First-principles data

compound & space group & system & functional & remark & result \\
\hline
Hg₅InCa₁₀ & Cmme & distant pair & MS0 & - & N(E) within ~0.4 eV of E_F 0.823 states/eV per atom \\
Sn₂MoNb₅ & P4̄m2 & substitutional vanadium on the niobium site (site 1 of 2), 10% V-doped & r2SCAN+D3(BJ)-ATM & - & N(E) within ~0.4 eV of E_F 0.952 states/eV per atom \\
Al₂InPSb₂ & P3m1 & - & HSE06 & - & calculated smallest valence-to-conduction band gap at the same k-point 0.347 eV \\
ordered BaGa₁.₅Al₀.₅ & Fmmm & K_Ba (next to 4 Al and 8 Ga), 1 of 8 replaced & PET-OMat-S (machine-learned potential) & - & energy of substitution 1.1 eV \\
(101̄0) CrAg₂O₂ surface & P3̄m1 & slab thickness = 10.1 Å & r2SCAN & - & magnetic moment 0.6 μB/atom \\
CuIrMg₄ & P4/mmm & neutral Mg_Cu, pure-element reservoirs, 24-atom supercell & PBEsol & - & formation enthalpy 0.6 eV \\
PtSn₂TiSe₈ & P1 & neutral V_Sn (site 2 of 2), pure-element reservoirs, 24-atom supercell & rVV10 & - & formation enthalpy 1.9 eV \\
ordered MoS₀.₅Te₁.₅ & C2/m & 2D sheet, 2L & GW (G₀W₀@PBEsol) & - & calculated band gap 1.1 eV \\
Zr2MoB6 & P6/mmm & (10-10) surface, 13.9 Å film & HSE06 & - & work function Φ 4.2 eV \\
NiCoSi & Pnma & Mg_Si, 1 of 8 replaced & PBEsol & doubtful: the average over energy may be far from the value at the Fermi level itself, and can even change the other way & N(E) within ~0.4 eV of E_F 0.865 states/eV per atom \\
ScAg8Zn2 & - & (110) film, about 8 Å thick (on the ordered crystal's own axes), with Cd for the outermost Ag & HSE06 & - & calculated band gap 0.0 eV \\
Zn₂Cd₄S₅Se & P3m1 & Sb_Cd (site 1 of 4), 1 of 12 replaced & HSE06 & - & calculated maximum gap around the Fermi energy 1.699 eV; calculated electronic gap between occupied and empty levels 0.000 eV; maximum site-projected spin moment 0.302 Bohr magnetons \\
Ni₃CoFe₂ & Cmmm & - & r2SCAN & - & V/N 11 Å^3/atom \\
Cs₂N₃Br & P4/mbm & - & MACE-MPA-0 (machine-learned potential) & - & lowest optical phonon frequency at Γ (imaginary shown as negative) -35.94 1/cm \\
ZnZr₄O₂ & P2₁/m & neutral V_Zr (3-fold site), 28 atoms per supercell & HSE06 & - & N(E) within ~0.4 eV of E_F 0.360 states/eV per atom \\
Fe4Co4Si3Ge & Pm & - & PET-OMat-S (machine-learned potential) & - & V/N 11 Å^3/atom \\
Nb₃S & Pm3̄n & - & r2SCAN & - & Poisson's ratio from the Hill-averaged bulk and shear moduli 0.300; longitudinal wave velocity of the polycrystalline aggregate 5.886 km/s; transverse elastic wave velocity in the polycrystal 3.148 km/s; Debye temperature from elastic constants 414.5 K \\
AlCu₂Co & C2/m & - & HSE06 & - & magnetic moment 0.4 μB/atom \\
AlCu₂Ti & Fm3̄m & Zr_Ti, 1 of 8 replaced & r2SCAN+SOC & - & N(E) within ~0.4 eV of E_F 0.407 states/eV per atom \\
In₆MgCa₂ & - & film with its surfaces parallel to the (101̄0) planes, ≈11-Å-thick layer, indices in the ordered crystal's lattice basis & LDA & - & N(E) within ~0.2 eV of E_F 0.410 states/eV per atom \\
γ-Mg₂SiO₄ & - & Pb_Si, 1 of 8 replaced & r2SCAN & - & unit-cell parameter a 8.152 angstrom; avg. dopant–NN distance (4 neighbors) 2.037 angstrom; volumetric strain based on volume per atom 3.405 % \\
Mo₃Ti₄ & Cm & - & EAM (force field) & - & lowest optical phonon frequency at Γ (imaginary shown as negative) 125.4 1/cm \\
(0001) Ga₂CoFe₄ surface & R3̄m & slab thickness = 11.6 Å & HSE06 & doubtful & work function Φ 3.9 eV \\
(001) PtIrCa₄ surface & C2/c & slab thickness = 7.8 Å & SevenNet-l3i5 (machine-learned potential) & - & surface energy γ 0.5 J m⁻² \\
ordered Mg₀.₅Cd₀.₅Se & Pmc2₁ & neutral V_Se (site 2 of 2), pure-element reservoirs, 32-atom supercell & SevenNet-l3i5 (machine-learned potential) & - & formation enthalpy 3.2 eV \\
SrPtCuAs2 & P4/nmm & (100) surface, 8.7 Å film & N12 & doubtful: it includes the strain energy of another functional's geometry & surface energy γ 0.8 J m⁻² \\
PuSi2 & P6/mmm & neutral Pu vacancy, 36-atom cell, Pu-rich & PBEsol & not the ground state & formation enthalpy 3.7 eV \\
TlCs₂As & P2₁/m & Hg_Tl, 12.5% Hg-doped & PBEsol & doubtful & cell spin magnetic moment 0.330 Bohr magnetons; maximum site-projected spin moment 0.005 Bohr magnetons \\
Ti3Ta2NbGeSi2 & Amm2 & - & LDA+SOC & - & N(E) within ~0.4 eV of E_F 0.780 states/eV per atom \\
(112̄0) CeBaN₂ surface & P6₃/mmc & slab thickness = 5.5 Å & HISS & - & EA 1.1 eV \\
HfI3 & P-31m & neutral I interstitial, 24-atom cell & r2SCAN+D3(BJ) & - & maximum change in position of a host atom 1.070 angstrom \\
CdZn₂Mg₃Se₃Te₃ & Cm & - & PBEsol & - & m_h* (harmonic average over directions) 0.246 m₀; Voigt–Reuss–Hill shear modulus 16.91 GPa; modulus of elasticity (Hill average) 45.25 GPa; frequency of the highest optical mode at Γ in the computed cell 270.0 1/cm; ΔE_mix vs. R3m MgCdSeTe and R3m MgZnSeTe -1.810 meV atom⁻¹; Poisson's ratio from the Hill-averaged bulk and shear moduli 0.338 \\